DFT results

When ordered Fe3Ga0.5Al0.5 in Cmmm, orthorhombic is calculated with r2SCAN, the surface energy of the lowest termination of the easiest face is 1.64 J/m² and the work function of the lowest termination of the easiest face is 4.56 eV.